First-principles data

Crystal  Symmetry  System  Functional  Remark  Result
AlAs  F-43m  under a constant hydrostatic tension of 2 GPa, in tension along [100], other stresses relaxed, stress and strain counted from the hydrostatic state  r²SCAN  not checked against measurements  ideal tensile strength (first peak of the true stress) 24.0 GPa; engineering tensile strain at the peak stress 35 %
NiSi2  Fm-3m  fluorite-type structure, in tension along [110], other stresses relaxed  PBEsol  the same calculation in r2SCAN missed its lab check; in r2SCAN an instability sets in before the peak  ideal tensile strength (first peak of the true stress) 21.9 GPa
InAs  F-43m  in tension along [211], other stresses relaxed  HSE06 on r2SCAN geometries  the same calculation in r2SCAN missed its lab check  ideal tensile strength (estimated at r2SCAN's peak strain) 10.7 GPa
Al3Nb  I4/mmm  D022 structure, under a constant hydrostatic pressure of 8 GPa, in tension along [001], other stresses relaxed, stress and strain counted from the hydrostatic state  PBEsol  not checked against measurements; in r2SCAN an instability sets in before the peak  ideal tensile strength (first peak of the true stress) 40.3 GPa; engineering tensile strain at the peak stress 27.5 %
SrF2  Fm-3m  fluorite-type structure, in tension along [110], other stresses relaxed  HSE06 on r2SCAN geometries  the same calculation in r2SCAN missed its lab check; in r2SCAN an instability sets in before the peak  ideal tensile strength (estimated at r2SCAN's peak strain) 10.2 GPa
ScN  Fm-3m  in tension along [100], other stresses relaxed  RPBE  the same calculation in r2SCAN missed its lab check; in r2SCAN an instability sets in before the peak  ideal tensile strength (first peak of the true stress) 19.3 GPa
TiN  Fm-3m  ordered Fe-for-Ti substitution (1 per 8 Ti sites), neutral Ti7FeN8 cell of symmetry Fm-3m, in tension along [100], other stresses relaxed  PBEsol  not checked against measurements; earlier instabilities weren't tested; the pure host has one before its peak  ideal tensile strength (first peak of the true stress) 31.9 GPa; engineering tensile strain at the peak stress 13.1 %; change in the ideal tensile strength from the pure host's -10.1 %
SnO2  P42/mnm  rutile-type structure, in tension along [110], other stresses relaxed  PBEsol  the same calculation in r2SCAN missed its lab check; in r2SCAN an instability sets in before the peak  ideal tensile strength (first peak of the true stress) 24.2 GPa
Co  Fm-3m  in tension along [111], other stresses relaxed  RPBE  the same calculation in PBEsol missed its lab check; the functionals may not fail in the same way; in PBEsol an instability sets in before the peak  ideal tensile strength (first peak of the true stress) 32.6 GPa
Mo  Im-3m  ordered Cd-for-Mo substitution (1 per 16 Mo sites), neutral Mo15Cd cell of symmetry Pm-3m, in tension along [100], other stresses relaxed  PBEsol  not checked against measurements; earlier instabilities weren't tested  ideal tensile strength (first peak of the true stress) 22.1 GPa; engineering tensile strain at the peak stress 11.2 %; change in the ideal tensile strength from the pure host's -26.7 %
fcc copper Σ9 (114)[1-10] symmetric tilt grain boundary  -  pulled along its normal at 0 K with the lateral lattice held, 54-site bicrystal 2.5 Å across at its narrowest with boundaries 12 Å apart, 450 eV cutoff  RPBE  not checked against measurements; a lower structure of the boundary may exist; the cell's two boundaries interact; a rearranged structure's, as it gave way in part first, so it may depend much on the loading steps; usually a few % past an instability  ideal tensile strength (the highest normal stress) 13.8 GPa
IrSi  Pnma  MnP-type structure, axes b < a < c, in tension along [001], other stresses relaxed  RPBE  the same calculation in r2SCAN missed its lab check  ideal tensile strength (first peak of the true stress) 23.3 GPa
ZnO  P63mc  wurtzite structure, under a constant hydrostatic pressure of 8 GPa, in tension along [0001], other stresses relaxed, stress and strain counted from the hydrostatic state  PBEsol  not checked against measurements  ideal tensile strength (first peak of the true stress) 41.5 GPa; engineering tensile strain at the peak stress 22.5 %
Ru  P63/mmc  ordered alloy with Hf on 1 of 16 Ru sites, neutral Ru15Hf cell of symmetry P-6m2, in tension along [0001], other stresses relaxed  r²SCAN  not checked against measurements; run without spin, though a magnetic state lies lower at the highest stress; earlier instabilities weren't tested; the pure host has one before its peak  ideal tensile strength (first peak of the true stress) 34.1 GPa; engineering tensile strain at the peak stress 12.5 %; change in the ideal tensile strength from the pure host's -24.9 %
SiC  F-43m  in tension along [221], other stresses relaxed  r²SCAN  this method missed its lab check  ideal tensile strength (first peak of the true stress) 49.4 GPa; ratio of the ideal strength to the Young's modulus 0.093
Pb_Al at the fcc Al Σ9 (221)[1-10] symmetric tilt grain boundary  -  one Pb atom per 0.48 nm² of boundary, pulled along its normal at 0 K with the lateral lattice held, 80-site bicrystal 5.6 Å across at its narrowest with boundaries 14 Å apart  RPBE  not checked against measurements; a rearranged structure's, as its atoms slid first; usually a few % past an instability  ideal tensile strength (the highest normal stress) 6.1 GPa